DFT results

r²SCAN predicts that an O atom (bonded to 4 In at 2.07 to 2.28 Å) in amorphous indium-gallium oxide (1:1 In:Ga) (defect-free, quenched sample 7) (remark: such values missed their lab check; a learned potential made the glass) has a ¹⁷O quadrupole coupling constant (C_Q) of -2.79 MHz and a quadrupole asymmetry parameter η of 0.40.

RPBE//rev-vdW-DF2 predicts that CH2OH adsorbed on Mo(321) precovered with 2.7 CH2CHCH2 per nm² (1.11 nm² cell) (remark: the same calculation in rev-vdW-DF2 missed its lab check on clean surfaces) has a formation energy referenced to gas-phase CH4, H2O and H2 of 1.71 eV and an adsorption energy difference from the bare surface (positive if weaker) of 0.73 eV.

r²SCAN predicts that an O atom (bonded to 2 In and 2 Zn; 2.21 Å from the defect) at an O vacancy (charge +2; the missing O was bonded to 2 In and 2 Zn; nearest metals Zn at 2.1 Å, In at 2.2 Å, In at 2.3 Å, Zn at 2.4 Å and Zn at 3.2 Å) in amorphous In-Ga-Zn oxide (In:Ga:Zn = 5:1:6) (remark: not checked against measurements; a learned potential made the glass; without the cell's charged background, about 0.2 eV higher per unit of positive charge; with the core hole its sign may differ) has an O 1s XPS binding energy shift (initial-state approximation) referenced to the mean of all O sites in the defect-free film of 0.49 eV and an initial-state ΔBE(O 1s) vs. the same atom without the defect of 0.77 eV.

RPBE on rescaled r2SCAN geometries predicts that the substitutional-interstitial Cu-O pair (Cu on the Rh site) in Rh (Fm-3m) (108-site supercell, 4.20 Å apart, sharing 1 host neighbour, O beside 4 Rh) (remark: not checked against measurements) has an E_bind (> 0 attractive, < 0 repulsive) of 0.037 eV.

RPBE predicts that Zr/Pt(111) (single adatom, B step, triangular microfacet) (remark: the same calculation in r2SCAN+rVV10 missed its lab check on metal adatoms; the adatom is metastable, as it's lower once it enters or rearranges the surface; the program warned about an electronic state) has an adsorption energy at the step foot, relative to the free atom (negative = bound) of -8.276 eV.

DD-r2SCAN gives a H interstitial defect (H_{i}) in cuprite Cu2O (net spin 0 μB at charge +1 and 1 μB at charge 0, in a metastable form at charge 0) (remark: one vibration describes it poorly; from an extrapolated curve; such values missed their lab check) a SHR in charge state 0, from the geometry of charge state +1 of 60.

PBEsol on rescaled r2SCAN geometries gives the substitutional-interstitial Ni-O pair (Ni on the Ru site) in Ru (P6_3/mmc) (96-site supercell, 1.79 Å apart, sharing no host neighbours, O beside 3 Ru) (remark: not checked against measurements) an E_bind (> 0 attractive, < 0 repulsive) of 0.353 eV.

RPBE on r2SCAN geometries predicts that Ca on Ti's site in Ti2AlN (P63/mmc) (remark: not checked against measurements) has a solution energy of Ca relative to bulk Ca and bulk Ti of 2.56 eV.

HSE06 (partly with r2SCAN force constants) + T-matrix and Boltzmann transport gives C-site In (In_{C}) in 3C-CSi (F-43m) (charge +1, 2 unpaired electrons, no free-carrier scattering, 1e20 defects/cm³) (remark: the same calculation in r2SCAN missed its lab check on dopants that give free carriers; the defect's scattering is probably a little low; leaves out scattering by the defect's spin or reorientation; may not be converged in the phonon mesh; rough, as its electronic state depends on the k-points) a κ_lat at 300 K with the defect modeled as a pure force-constant perturbation of 185 W m⁻¹ K⁻¹.

r2SCAN+rVV10 predicts that polar orthorhombic (Pca21) HfO2 with Y on 6.25% of the cation sites and Mo on 3.12% of the cation sites (stress-free, one quasi-random Hf29Y2MoO64 cell, single domain, axis 1 the long one and 3 along the polarization as counted from fluorite) (remark: not checked against measurements) has a stiffness coefficient C44 of 94 GPa, a stiffness coefficient C55 of 92 GPa and a stiffness coefficient C66 of 132 GPa.

r2SCAN+rVV10 predicts that a single Zn atom adsorbed on the bare (-111) surface of monoclinic HfO2 has a nearest O neighbor distance at the minimum-energy binding site of 2.11 Å, a perpendicular height over the clean surface's highest atom, in the most favorable site of 1.07 Å, a Bader charge at the most stable site of 0.10 e and a Hirshfeld spin moment (absolute value) of the adsorbed atom at its global-minimum adsorption site of 0.00 μ_B.

LAK on r2SCAN geometries predicts that a Zn atom (neighbours O at 1.94, 2.01 and 2.03 Å; H at 1.55 Å; nearest metal In at 2.91 Å; 1.55 Å from the defect) at interstitial H (charge -1; as H on metal; nearest metals Zn at 1.5 Å, Zn at 1.8 Å, Zn at 1.9 Å, Zn at 2.9 Å and Zn at 3.4 Å) in amorphous oxide with a metal composition of In:Ga:Zn = 2:1:3 (remark: such values missed their lab check; a learned potential made the glass; usually not the lowest form at this charge; includes a lasting rearrangement of the glass) has a ⁶⁷Zn quadrupole coupling constant (C_Q) of 21.3 MHz and a quadrupole asymmetry parameter η of 0.75.

r2SCAN+rVV10 predicts that the reaction O-Ge(OMe)3* + H2O → O-Ge(OH)(OMe)2* + MeOH (co-reactant's ligand exchange; following O-H* + Ge(OMe)4 → O-Ge(OMe)3* + MeOH; the grafted Ge is bonded to one O of the surface) on α-cristobalite SiO2(101) with a single-silanol surface concentration of 4.9 × 10¹⁴ cm⁻² (1.63 nm² cell) has a change in zero-point energy from the adsorbed initial state to the transition state of -0.01 eV, a zero-point correction to ETS − E(separated reactants) of 0.11 eV, a change in zero-point energy upon adsorption, before any reaction of 0.12 eV and a ZPE correction to the reaction energy from separated reactants to separated products of 0.06 eV.

HISS predicts that O-site N (N_{O}) in HfO4Si (I4_1/amd) (net spin 0 μB at charge +1 and 1 μB at charge 0) (remark: one charge is never the lowest (negative U); the same atoms are lower as another defect; the spin is unsure; a lower electronic state was found; the carrier changes its orbital on the way; one vibration describes it poorly; such barriers missed their lab check, and real ones can be far lower) has a classical barrier to hole trapping by the defect in charge state 0, from configuration-coordinate curves of 0.20 eV.

RPBE//r2SCAN+rVV10 gives the reaction Zr* + 4 F* + 3 Zn(C2H5)2(g) → Zr vacancy + ZrF(C2H5)3(g) + 3 ZnF(C2H5)(g) at a top Zr atom (originally bonded to 6 F) on amorphous ZrF4 model (1.39 nm² cell) (remark: r2SCAN+rVV10 missed its lab check on which materials etch; one site of one small amorphous model) a ΔE_overall per atom removed of 5.17 eV.

RPBE on r2SCAN geometries gives Ni migration by the vacancy mechanism in ZrSi2 (Cmcm) (on Zr's site, paired with a vacancy of Zr, axes c < a < b) (remark: not checked against measurements) an Eb(solute–vacancy), with Eb > 0 for attraction of 0.43 eV.

HSE06 ΔSCF on r2SCAN+rVV10 geometries gives an F atom (in a molecule with no bond to the surface; bonded to H; accepting 2 H bonds from O, donating an H bond to O) of intact adsorbed HF on amorphous InGaZnO4 with 6.9 OH per nm² (coverage 0.86 per nm²) (remark: its lab check passed, but had no case like this; one small patch, and a learned potential made the glass; the surface is metastable, as it has a lower form; at best metastable, as a reacted form is lower; a bond of the surface opens) a F 1s BE (vs. E_vac of the adsorbate-free surface, one-point calibration to experiment) of 689.39 eV.

PBEsol on HSE06 geometries gives Mo on In's site next to interstitial O in bixbyite In2O3 (Ia-3) (charge 0, spin 1/2, on the In site with 6 O at a mean 2.19 Å, about C1 symmetry, nucleus: Mo with 7 O at 1.80 to 2.38 Å, part of the defect and with the most spin) (remark: transition-metal guests' couplings missed their lab check; the orbital term is left out, and may be large) an isotropic hyperfine coupling constant a_iso of ⁹⁵Mo of 48.0 MHz and an anisotropic ⁹⁵Mo hyperfine constant b (A∥ = a + 2b) of 25.2 MHz.

rev-vdW-DF2//r2SCAN+rVV10 predicts that Si(111), with one OH on each top Si atom, after replacing 7.8 OH per nm² by F (1.15 nm² cell) (remark: r2SCAN+rVV10 missed its lab check on level shifts) has a change in vacuum level on surface modification, aligned to the potential in the slab interior of 2.19 eV.

HSE06 ΔSCF on r2SCAN geometries predicts that the metal atom (of those within 4 Å) whose 1s level changes most at an O vacancy (charge +2) in Ga2O3 with an amorphous structure (remark: not checked against measurements; a learned potential made the glass; without the cell's charged background, about 0.2 eV higher per unit of positive charge; some sites aren't minima in HSE06; some sites include a lasting rearrangement of the glass) has an avg. ΔBE(Ga 2p) (39 Ga sites, vs. mean Ga BE of the defect-free film) of 0.48 eV, a lowest Ga 2p chemical shift from the mean gallium binding energy in the defect-free film (39 sites where the atom is gallium) of -0.87 eV, a highest Ga 2p core-level shift among 39 Ga sites, relative to the mean Ga 2p binding energy of the defect-free film of 1.33 eV, a mean shift in Ga 2p core-electron binding energy (ΔCEBE) across the 24 sites whose first coordination shell is 4 O, measured from the Ga average in the defect-free film of 0.59 eV and a mean shift in Ga 2p core-electron binding energy (ΔCEBE) across the 14 sites whose first coordination shell is 5 O, measured from the Ga average in the defect-free film of 0.37 eV.

LAK on r2SCAN geometries gives an In atom (with a share of the trapped electrons; neighbours O at 2.09, 2.16 and 2.17 Å; nearest metal In at 2.82 Å; 1.73 Å from the defect) at an O vacancy holding one H (charge -1; as H on metal; the missing O was bonded to 2 In and 2 Zn; nearest metals In at 1.7 Å, In at 2.1 Å, Zn at 2.3 Å, Zn at 2.3 Å and In at 3.2 Å) in amorphous oxide with a metal composition of In:Ga:Zn = 4:2:3 (remark: such values missed their lab check, which had only other elements; a learned potential made the glass; metals trap two of the electrons, and in HSE06 such forms are almost never as stable as charge +1) a C_Q (e²qQ/h) of ¹¹⁵In of -236 MHz and a quadrupole asymmetry parameter η of 0.32.

r2SCAN-D4//ωB97X-D3(BJ) gives the gas-phase formation of HfH2F2 and SiH3F from HfHF3 and SiH4 via ligand exchange (remark: not checked against measurements) an enthalpy of reaction at 298 K of 114.2 kJ mol⁻¹.

r²SCAN gives vacancy-assisted Ag migration in IrO2 (P4_2/mnm) (on Ir's site, paired with a vacancy of Ir) (remark: this method missed its lab check; a structure wasn't relaxed in its final electronic state) an activation energy of diffusion at a fixed vacancy concentration of 4.57 eV.

PBEsol ΔSCF on r2SCAN+rVV10 geometries gives a C atom (in C2H6Al; bonded to 3 H and Al; C-Al 1.95 Å) of the adsorbed product of the step O-H* + AlMe3 → O-AlMe2* + CH4 on O-terminated TiN(111) (1 ML of O on the sites of the next N layer, with H on one third of the O atoms) (coverage 1.08 per nm²) (remark: not checked against measurements; an idealized termination; the product may have lower forms; the hole is probably overscreened in this small cell) a vacuum-referenced C 1s BE shift (adsorbate-free substrate's work function added) from the vapor-phase AlMe3 value for C with bonds to 3 H and Al of -2.55 eV.

r2SCAN with HSE06 band edges predicts that a B interstitial defect (B_{i}) in CN4Si2 (Aea2) (with the pure elements as reservoirs) (remark: a lower state may be missing; not checked against measurements) has a formation energy ΔEf with the Fermi level at the center of the bandgap of 2.39 eV and an energetically most favorable charge state, Fermi level halfway between VBM and CBM of 1 e.

r2SCAN+rVV10 gives a wurtzite AlN(0001) film sandwiched between two Pt(111) electrodes under short-circuit boundary conditions (8 cation planes thick, fcc Pt strained to fit the film, single domain, with 1/3 O added for each outermost cation at its top interface, polarized away from the top interface, at the interface that the polarization points away from) (remark: not checked against measurements; an electrode reconstructed; an interface reacted) an interfacial separation (outermost film cations to first electrode plane) of 2.98 Å, a buckling of the interfacial electrode plane of 0.93 Å, a net charge of the nearer electrode half by Bader partitioning, normalised to interface area of 3.63 e/nm², an average net charge on the film's outermost nitrogen atoms from Bader analysis of -1.59 e, an average net charge on the film's outermost oxygen atoms from Bader analysis of -1.68 e and a maximum height of the film's N atoms above its outermost cation plane of 3.93 Å.

r2SCAN+rVV10 predicts that a fluorinated bixbyite Y2O3(111) slab with 3.1 F_bridge per nm² plus 2.1 adsorbed HF per nm² (1.94 nm² cell) (remark: from a provisional projection) has an initial average ICOHP of the back bonds to fluorine and oxygen left intact by the modification, for surface yttrium that binds 1 of the introduced fluorine atoms of -3.62 eV and an ICOHP_avg of unbroken back bonds to F and O (modified surface, surface Y bonded to 1 added F) of -3.35 eV.

HSE06 on r2SCAN geometries predicts that an O atom (bonded to 2 In and 1 Ga; 3.42 Å from the defect) at an O vacancy (charge 0; the missing O was bonded to 2 In and 2 Ga; nearest metals In at 1.8 Å, Ga at 1.8 Å, In at 2.1 Å, Ga at 2.3 Å and Ga at 3.7 Å) in amorphous indium-gallium oxide (2:1 In:Ga) (remark: such values missed their lab check; a learned potential made the glass) has a ¹⁷O quadrupole coupling constant (C_Q) of 5.86 MHz.

rev-vdW-DF2 predicts that the band of the symmetric N-H stretch of NH2 bonded to Si (one mode per cell) at the reacting site after the step N-H* + HfBr4 → N-HfBr3* + HBr on β-Si3N4(0001) with NH2 and NH coverages of 6.0 and 6.0 nm⁻² (1.5 nm² cell) (remark: the product may have lower forms) has a mean length of the bonds involved in the stretch of 1.022 Å.

RPBE//r2SCAN+rVV10 gives the reaction La* + Cl* + CF3COOH(g) → La(CF3COO)* + HCl(g) at a top La atom (originally bonded to 8 Cl) on LaCl3(10-10) (1.96 nm² cell) (remark: not checked against measurements) a reaction energy of ligand uptake of -0.15 eV.

r²SCAN predicts that an O atom (bonded to 1 Ga and 2 Zn; 3.07 Å from the defect) at interstitial H (charge -1; as H on metal; nearest metals Zn at 1.7 Å, Zn at 1.8 Å, Zn at 2.7 Å, Zn at 3.0 Å and Zn at 3.3 Å) in amorphous Ga-Zn oxide (Ga:Zn = 1:2) (remark: not checked against measurements; a learned potential made the glass; usually not the lowest form at this charge; includes a lasting rearrangement of the glass; without the cell's charged background, about 0.2 eV higher per unit of positive charge; with the core hole its sign may differ) has an O 1s XPS binding energy shift (initial-state approximation) referenced to the mean of all O sites in the defect-free film of -0.26 eV and an initial-state ΔBE(O 1s) vs. the same atom without the defect of 0.03 eV.

r2SCAN+rVV10//rev-vdW-DF2 predicts that Ni(PF3)2/NiAl(100) (Al-terminated) (remark: the same calculation in rev-vdW-DF2 missed its lab check) has an E_form using solid Ni and HF, PH3 and H2 gases as references of -6.57 eV.